The substitutional Mn-Mn pair on Ru sites in ruthenium metal (Ru) (space group P63/mmc, #194) (96-site supercell, pair separation 2.67 Å, ideal site separation 2.65 Å, 4 common host neighbors, antiparallel spins) was studied in PBEsol on rescaled r²SCAN geometries (remark: the same calculation in r2SCAN missed its lab check on indium's pairs in Cu and Ag; the functionals find different magnetic states), where its binding energy (positive if they attract) equals -0.028 eV. Within PBEsol on rescaled r²SCAN geometries, the substitutional-interstitial V-C pair (V on the Cu site) in copper (Cu) (space group Fm-3m, #225) (108-site cell, d_pair = 3.06 Å, 3 host neighbors in common, CN(C–Cu) = 6) (remark: not checked against measurements) is found to have a binding energy (positive if they attract) of 0.042 eV.